DFT results

We ran transition-state theory on optB88-vdW//r2SCAN+rVV10 on Hf(NO3)4 adsorbed on β-Si3N4(0001) with surface group densities of 6.0 nm⁻² (OH) and 6.0 nm⁻² (NH) (in-plane cell area 1.50 nm²) (remark: not checked against measurements; includes a surface proton's move; the slab has a lower form) and found that its Arrhenius desorption activation energy of the intact molecule at 250 °C is 1.75 eV, its log10 of the first-order rate constant for molecular desorption in s⁻¹ at 150 °C is -1.7, its log10 of the first-order rate constant for molecular desorption in s⁻¹ at 250 °C is 2.3, its log10 of the first-order rate constant for molecular desorption in s⁻¹ at 350 °C is 5.0 and its log10 of the first-order rate constant for molecular desorption in s⁻¹ at 450 °C is 6.9. We ran r2SCAN-D4//ωB97X-D3(BJ) on the gas-phase dissociative ionization e⁻ + RhCp(NMe3) → Rh(NMe3) + Cp⁺ + 2 e⁻ (remark: not checked against measurements) and found that its 0 K thermochemical threshold energy is 11.74 eV. We ran r2SCAN ΔSCF on r2SCAN+rVV10 geometries on a surface O atom (bonded to 3 Ti, and to Mo of the adsorbate; 1.3 Å below the adsorbate-free surface's top heavy atom) beside the adsorbed product of the step MoO2Cl2 → MoO2Cl* + Cl* on pristine rutile TiO2(110) (surface coverage 0.87 nm⁻²) (remark: its lab check passed, but had no case like this; the product may have lower forms) and found that its oxygen 1s ionisation energy referred to the adsorbate-free surface's vacuum level after calibration against a single measured line is 536.06 eV, its ΔBE(O 1s) vs. the substrate peak is 0.01 eV, its initial-state component of the O 1s binding energy shift with respect to the substrate line is -0.12 eV and its final-state contribution to the O 1s core-level shift relative to the substrate peak is 0.13 eV. When the reaction Si2H6(g) → SiH3* + SiH3* (dissociative adsorption) at the two atoms of one dimer (bare Si and bare Si) on H-terminated Si(001)-(2×1) apart from the reaction site, with one subsurface Ga atom directly below the reaction site (in-plane supercell area 2.36 nm²) is calculated with transition-state theory on HSE06-D3(BJ)//r2SCAN+rVV10 (remark: r2SCAN+rVV10 missed its lab check on barriers), the log10 of the rate in s⁻¹ per unoccupied site for gas-phase reactant at 1 Torr crossing the barrier at 400 °C is 2.4, the log10 of the rate in s⁻¹ per unoccupied site for gas-phase reactant at 1 Torr crossing the barrier at 600 °C is 2.4, the log10 of the rate in s⁻¹ per unoccupied site for gas-phase reactant at 1 Torr crossing the barrier at 800 °C is 2.4, the log10 of the rate in s⁻¹ per unoccupied site for gas-phase reactant at 1 Torr crossing the barrier at 1000 °C is 2.5, the log₁₀ of the first-order rate constant for reaction from the adsorbed state, in s⁻¹, at 400 °C is 8.7 and the log₁₀ of the first-order rate constant for reaction from the adsorbed state, in s⁻¹, at 600 °C is 9.6. We ran hybrid DFT (HSE06) on a Be-on-Al substitution (Be(Al)) in monoclinic indium aluminum nitride InAl7N8 (Cm, #8) (alloy with ordered site occupancy, 4b crystallographic site with 4 adjacent nitrogen atoms, 1.89 Å away on average) (remark: not checked against measurements) and found that its E_ZPL (electron capture, initial charge 0) is 3.55 eV, its reorganisation energy λ for electron capture by a centre of charge 0 is 1.14 eV, its mean phonon energy ħω for electron capture at q = 0 is 62 meV, its HR factor S, lower limit (e⁻ capture, charge state 0) is 18.3, its classical barrier for nonradiative electron capture in the 0 charge state is 1.28 eV and its peak photon energy emitted if electron capture by the 0 charge state is radiative is 2.41 eV. When Al(N(CH3)2)2Cl/CoAl(110) (Al/Co termination) is calculated with r2SCAN+rVV10//rev-vdW-DF2 (remark: the same calculation in rev-vdW-DF2 missed its lab check; the slab's lower magnetic state isn't used), the energy of adsorption (negative = exothermic) is -2.70 eV and the ΔE_f (vs. Al(s), CH4(g), NH3(g), HCl(g), H2(g)) is -0.06 eV. When W(CO)6 adsorbed on the bare (111) facet of Cu (intact molecule, surface coverage 1.14 nm^-2) is calculated with r2SCAN+rVV10 (remark: this method missed its lab check; at best metastable, as a reacted form is lower in r2SCAN+rVV10), the adsorption energy, defined as E(adsorbate/surface) − E(surface) − E(free adsorbate) is -0.53 eV. When the ligand transfer F* + Si(CH3)4 → CH3* + SiF(CH3)3, which hands CH3 to a top Ca atom (originally bonded to 7 F) on CaF2(111) (1.52 nm² slab cell) is calculated with transition-state theory on HSE06-D3(BJ)//r2SCAN+rVV10 (remark: r2SCAN+rVV10 missed its lab check on barriers; a lower path may exist), the log10 of the first-order rate constant in s⁻¹ for reaction of the adsorbed reactant at 150 °C is -17.1, the log10 of the first-order rate constant in s⁻¹ for reaction of the adsorbed reactant at 250 °C is -11.4 and the log10 of the first-order rate constant in s⁻¹ for reaction of the adsorbed reactant at 350 °C is -7.4. We ran r2SCAN+rVV10 on one Ru atom on free-standing pristine monolayer 1H-MoSe2 (remark: this method missed its lab check) and found that its transition-state energy for penetration relative to the free atom is -1.23 eV and its energy at the through-sheet saddle point with respect to bulk ruthenium is 5.44 eV. When the gas-phase reaction NH3 + Si(OCH3)(OSiH3)3 → Si(OH)(OSiH3)3 + CH3NH2 (second reactant: a molecular model of a methoxy group; surface modeled: silica) is calculated with ωB97X-D3(BJ), the internuclear separation of the reacting H–N bond in the first reactant is 1.01 Å, the MBO of the reacting H–N bond in reactant 1 is 1.00, the internuclear distance of the reacting C–O bond in the second reactant is 1.42 Å, the C-O Mayer BO (reacting bond, reactant 2) is 0.87 and the Hirshfeld partial charge on the C atom of the second reactant is -0.02 e. We ran DFT (r2SCAN) on a Sn-on-Al substitution (Sn(Al)) in corundum (alumina) (q = +1) and found that its off-center displacement of Sn is 0.06 Å. When the decomposition of surface-bound CH3CH2CH2C to surface-bound CH3CH2CHC and hydrogen adatom on Ni(111) is calculated with rev-vdW-DF2, the d_TS(C-H), breaking bond is 1.56 Å, the abs(ν_imag) at the TS, rigid slab is 944 cm-1, the transition-state net Bader charge of the adsorbate is -0.39 e and the ZPE correction to E_a,fwd is -0.15 eV. When one CO2 molecule in bond-switch-generated a-SiO2 of normal density (passing through a ring of 8 Si and 8 O at one periodic cell's bottleneck, centred 2.11 Å from the nearest atom of the undisturbed structure, closest contact 2.44 Å between C of the gas and O of the glass) is calculated with transition-state theory on r2SCAN+rVV10 (remark: not checked against measurements; the glass is a bond-switching model; may hold only below about 10^4 Pa; uncertain by an order of magnitude or more; a real film may be far more permeable), the decimal logarithm of the permeability P (mol m⁻¹ s⁻¹ Pa⁻¹) of that simulation cell in the dilute-gas limit at 25 °C is -28.9. When a surface Ta atom (bonded to 14 Ta; 2.2 Å below the surface's top heavy atom; one of 16 alike) of bare Ta(110) is calculated with r2SCAN ΔSCF on r2SCAN+rVV10 geometries, the tantalum 4f7/2 electron binding energy below the Fermi level after calibration against a single experimental peak is 21.58 eV, the ΔBE(Ta 4f7/2) vs. the substrate peak is 0.01 eV, the initial-state component of the Ta 4f7/2 binding energy shift with respect to the substrate line is -0.03 eV and the final-state contribution to the Ta 4f7/2 core-level shift relative to the substrate peak is 0.04 eV. When an O atom (bonded to 3 In and 1 Ga; 3.22 Å from the defect) at interstitial H (charge -1; as a hydroxyl; nearest metals Ga at 2.5 Å, Zn at 2.7 Å, In at 2.7 Å, Zn at 3.1 Å and In at 3.2 Å) in amorphous oxide with a metal composition of In:Ga:Zn = 4:1:1 is calculated with HSE06 on r2SCAN geometries (remark: such values missed their lab check; a learned potential made the glass; it may ionize in a larger cell; metals trap two of the electrons, and in HSE06 such forms are almost never as stable as charge +1), the electric quadrupole coupling constant C_Q of the O-17 nucleus is -2.68 MHz. When the MoSi2(112) surface reaction SiF3CH3* → SiF2CH3* + F* (tetragonal structure, Si-terminated slab, 14.5 at./nm² of preadsorbed F) (slab cell with a surface area of 1.24 nm²) is calculated with r2SCAN+rVV10//rev-vdW-DF2 (remark: not checked against measurements; the surface itself rearranges; the layer rearranges into a lower form than its reference; an adsorbed state may be short-lived; the layer rearranges into a higher form than its reference, and a lower one may exist; the layer has a lower arrangement that the search missed; may include a further rebuilding of the surface), the reaction energy for separately adsorbed reactants and products is 1.07 eV. We ran hybrid DFT (HSE06) on In-doped polar orthorhombic HfO2 (Pca2₁) with In on 18.8% of cation sites and charge-compensating vacancies on 4.69% of O sites (cell and ions relaxed to zero stress, single Hf26In6O61 SQS cell) (remark: not checked against measurements; the polar phase is strongly distorted) and found that its polycrystalline bulk modulus in the Hill approximation is 195 GPa and its polycrystalline shear modulus in the Hill approximation is 83 GPa. We ran r2SCAN+rVV10 on the reaction SiH3CH3(g) → SiH2CH3* + H* (dissociative adsorption) at the two atoms of one dimer (bare Si and bare Si) on otherwise H-terminated Si(001)-(2×1) (in-plane supercell area 2.36 nm²) (remark: not checked against measurements) and found that its E_ads of the unreacted molecule (negative = bound) is -0.47 eV and its reaction energy relative to the separated reactants is -2.42 eV. When an O atom (bonded to 2 In, 1 Ga and 1 Zn; 2.81 Å from the defect) at interstitial H (charge +1; as a hydroxyl; nearest metals Ga at 2.5 Å, In at 2.7 Å, In at 2.8 Å, Ga at 3.1 Å and In at 3.1 Å) in amorphous InGaZnO4 is calculated with LAK on r2SCAN geometries (remark: such values missed their lab check; a learned potential made the glass), the electric quadrupole coupling constant C_Q of the O-17 nucleus is 2.12 MHz. When the gas-phase abstraction pathway from TiF4 + SiCl3 to TiF3 + SiCl3F is calculated with transition-state theory with Eckart tunneling on CCSD(T)//ωB97X-D3(BJ) (remark: not checked against measurements; its basis overbinds saddles with such heavy atoms, so the barrier is probably too low), the log10 of the bimolecular rate constant in cm³/(molecule·s) at 100 °C (high-pressure limit) is -19.8, the log10 of the bimolecular rate constant in cm³/(molecule·s) at 200 °C (high-pressure limit) is -18.6, the log10 of the bimolecular rate constant in cm³/(molecule·s) at 300 °C (high-pressure limit) is -17.8 and the log10 of the bimolecular rate constant in cm³/(molecule·s) at 400 °C (high-pressure limit) is -17.2. We ran scalar-relativistic r2SCAN on an isolated neutral Li–Fe atom pair (lowest-energy state found, separate α and β spatial orbitals) and found that its expectation value of S² at a separation of 0.3 Å is 0.75, its expectation value of S² at a separation of 0.35 Å is 0.75, its expectation value of S² at a separation of 0.4 Å is 0.75, its expectation value of S² at a separation of 0.45 Å is 0.75, its expectation value of S² at a separation of 0.5 Å is 0.75 and its expectation value of S² at a separation of 0.6 Å is 0.75. We ran DFT-PBEsol on Sc-doped polar orthorhombic Hf0.5Zr0.5O2 (Pca2₁) with Sc on 6.25% of cation sites and charge-compensating vacancies on 1.56% of O sites ((001) film, in-plane biaxial strain -2%, a single quasi-random Hf15Zr15Sc2O63 configuration, best (lowest) unconstrained path found for reversing P in 32 f.u.) (remark: not checked against measurements; the path passes a structure below both polar states) and found that its ferroelectric switching barrier is 26.9 meV per formula unit. We ran scalar-relativistic Hartree-Fock on an isolated neutral He–Os atom pair (b = 0 trajectory on the lowest electronic state found, as a function of relative translational energy) (remark: not checked against measurements; lacks spin-orbit coupling, which matters here) and found that its minimum internuclear distance at a collision energy of 1 eV is 2.002 Å, its minimum internuclear distance at a collision energy of 3 eV is 1.520 Å, its minimum internuclear distance at a collision energy of 10 eV is 1.151 Å, its minimum internuclear distance at a collision energy of 30 eV is 0.911 Å and its minimum internuclear distance at a collision energy of 100 eV is 0.667 Å. When W_i (intralayer) in free-standing monolayer 2H-WS2 is calculated with r2SCAN+rVV10 (remark: the same atoms are lower as another defect; such values missed their lab check), the transition level ε(1+/0) measured from the VBM is 0.06 eV, the transition level ε(1+/0) measured down from the CBM is 1.91 eV, the absolute (+1/0) transition level (vacuum level = 0) is -5.89 eV, the transition level ε(0/1-) measured from the VBM is 2.24 eV, the transition level ε(0/1-) measured down from the CBM is -0.27 eV and the absolute (0/-1) transition level (vacuum level = 0) is -3.71 eV.